Calculations on a surface Zn atom (bonded to 2 F and O, and to Cl of the adsorbate; 1.4 Å below the adsorbate-free surface's top heavy atom) beside intact adsorbed HfCl4 on fluorinated wurtzite-phase ZnO(10-10) carrying 11.9 F/nm² (at a coverage of 0.75/nm²) with PBEsol ΔSCF on r²SCAN+rVV10 geometries (remark: its lab check passed, but had no case like this; the surface is metastable, as it has a lower form; its calibration, in a metal, may not carry over; at best metastable, as a reacted form is lower; a bond of the surface opens) yield a Zn 2p3/2 BE (vs. E_vac of the adsorbate-free surface, one-point calibration to experiment) of 1028.80 eV.

Calculations on a Zn atom (in C2H5Zn; bonded to C, and to N of the surface) of the adsorbed product of the step ZnEt2 → ZnEt* + Et* on clean AlN(10-10) surface (at a coverage of 1.08/nm²) with r²SCAN ΔSCF on r²SCAN+rVV10 geometries (remark: its lab check passed, but had no case like this; its calibration, in a metal, may not carry over; the product may have lower forms) yield a Zn 2p3/2 BE (vs. E_vac of the adsorbate-free surface, one-point calibration to experiment) of 1027.54 eV.